Q: What does ωB97X-D3(BJ) give for gaseous Ga(O)H (name: hydridooxogallium)?
A: The Ga-O distance is 1.636 Å, the Ga-H distance is 1.519 Å and the H-Ga-O angle is 180 degrees.

Task: estimate the r2SCAN+rVV10//rev-vdW-DF2 result for the reaction SiH3OH* → SiH3* + OH* on W(110) (remark: the same calculation in rev-vdW-DF2 missed its lab check; it probably has a faster way to split).
Answer: activation barrier from the adsorbed reactant 0.64 eV and energy of the transition state relative to the gas-phase reactant -2.69 eV

Task: estimate the rev-vdW-DF2 result for a stack of MoS2, WS2 and WS2 (bottom to top) in AbA BcB CaC stacking (atomic planes listed from the bottom, A/B/C for anions, layers strained to share one in-plane unit cell) (remark: not checked against measurements).
Answer: lattice constant 3.168 Å, interlayer binding energy (per interface) 22.42 meV/Å², electrostatic potential step (vacuum above minus below) -86.6 mV and out-of-plane 2D polarization (positive upward) -0.767 pC/m

Task: estimate the LDA on r2SCAN+rVV10 geometries result for the 180° domain wall on (100) in polar orthorhombic (Pca21) HfO2 (with the tetragonal pattern kept and the polar layers in register, strained across the polar axis by 0% along a and +3% along b) (remark: not checked against measurements).
Answer: wall energy 213.2 mJ/m² and barrier for the whole wall to move one step (with oxygen staying in its cation tetrahedron) 135.0 mJ/m²

Task: estimate the rev-vdW-DF2 result for the reaction Rh(acac)(CO)2(g) + 27/4 O2(g) → Rh(s) + 7 CO2(g) + 7/2 H2O(g) (acac: acetylacetonate) (remark: this method missed its lab check, putting depositions too far uphill).
Answer: electronic reaction energy -28.59 eV, reaction free energy with each gas at 1 bar (200 °C) -29.95 eV, reaction free energy with each gas at 1 bar (300 °C) -30.25 eV and reaction free energy with each gas at 1 bar (400 °C) -30.56 eV

Q: What does RPBE//r2SCAN+rVV10 give for the removal of one surface atom as SiBr(g) on Si(100)-(2×1), with one H on each dimer atom, after replacing 5.1 H per nm² by Br (1.18 nm² cell) (remark: not checked against measurements; an upper bound)?
A: The removal energy (at the easiest site found, with any ligands taken from the surface) is 5.03 eV.

Q: What does scalar-relativistic LDA give for an isolated neutral Au–Au atom pair (lowest electronic state found, head-on collision, vs. center-of-mass energy) (remark: not checked against measurements)?
A: The distance of closest approach (at 1 eV) is 1.958 Å, the distance of closest approach (at 3 eV) is 1.889 Å, the distance of closest approach (at 10 eV) is 1.741 Å, the distance of closest approach (at 30 eV) is 1.544 Å, the distance of closest approach (at 100 eV) is 1.286 Å and the distance of closest approach (at 300 eV) is 1.038 Å.

Task: estimate the optB88-vdW//rev-vdW-DF2 result for TiF on the mixed silicon/titanium-terminated Ti5Si3 (0001) surface (remark: the same calculation in rev-vdW-DF2 missed its lab check).
Answer: formation energy (against Ti(s), HF(g) and H2(g)) -2.36 eV